PBE0-D3(BJ)//ωB97X-D3(BJ) run on I⁻ production by DEA to gas-phase ScI2(OH) with ScI(OH) as the neutral fragment (remark: not checked against measurements) finished: thermodynamic threshold (T = 0 K) = 0.79 eV
ωB97M-V//ωB97X-D3(BJ) run on gas-phase dissociative ionization e⁻ + Pt(MeCp)Me → Pt(MeCp) + CH3⁺ + 2 e⁻ (remark: not checked against measurements; a ground state's spin is unsure) finished: thermodynamic threshold (T = 0 K) = 12.64 eV
B2GP-PLYP-D3(BJ)//ωB97X-D3(BJ) run on the gas-phase dissociative electron attachment e⁻ + AlH(OiPr) → Al(OiPr) + H⁻ (remark: not checked against measurements) finished: thermodynamic threshold (T = 0 K) = 0.90 eV
r2SCAN-D4//ωB97X-D3(BJ) run on dissociative attachment of a free electron to AlF2Br (gas phase, products AlFBr⁻ and F) (remark: not checked against measurements) finished: thermodynamic threshold (T = 0 K) = 4.38 eV
CCSD(T)//ωB97X-D3(BJ) run on gas-phase dissociative ionization e⁻ + In(vinyl)3 → In(vinyl)2⁺ + C2H3 + 2 e⁻ (remark: not checked against measurements) finished: thermodynamic threshold (T = 0 K) = 9.12 eV
B2GP-PLYP-D3(BJ)//ωB97X-D3(BJ) run on dissociative attachment of a free electron to RuF2(NH2) (gas phase, products RuF(NH2)⁻ and F) (remark: not checked against measurements; a ground state's spin is unsure) finished: thermodynamic threshold (T = 0 K) = 2.31 eV
PBE0-D3(BJ)//ωB97X-D3(BJ) run on free-electron attachment to gas-phase Ru(N2) producing the atomic ruthenium anion and neutral N2 (remark: not checked against measurements; an atom's spin-orbit lowering may be too small) finished: thermodynamic threshold (T = 0 K) = -0.08 eV
ωB97M-V//ωB97X-D3(BJ) run on gas-phase EI fragmentation FeCl2(CO)2 + e⁻ → [FeCl(CO)2]⁺ + Cl + 2e⁻ (remark: not checked against measurements) finished: thermodynamic threshold (T = 0 K) = 11.17 eV
r2SCAN-D4//ωB97X-D3(BJ) run on gas-phase dissociative ionization e⁻ + Ti(NMe2)2(OH)2 → Ti(NMe2)(OH)2⁺ + NMe2 + 2 e⁻ (remark: not checked against measurements) finished: thermodynamic threshold (T = 0 K) = 9.44 eV
r2SCAN-D4//ωB97X-D3(BJ) run on gas-phase ion-pair dissociation e⁻ + TaOF3 → TaF3⁺ + O⁻ + e⁻ (remark: not checked against measurements) finished: thermodynamic threshold (T = 0 K) = 14.73 eV
PBE0-D3(BJ)//ωB97X-D3(BJ) run on gas-phase dissociative electron attachment e⁻ + GeMe3(NH2) → GeMe3 + NH2⁻ (remark: not checked against measurements) finished: thermodynamic threshold (T = 0 K) = 3.12 eV
B2GP-PLYP-D3(BJ)//ωB97X-D3(BJ) run on reaction Sb(OH)3(g) + e⁻ → Sb(OH)2⁺(g) + OH(g) + 2e⁻ (remark: not checked against measurements) finished: thermodynamic threshold (T = 0 K) = 11.18 eV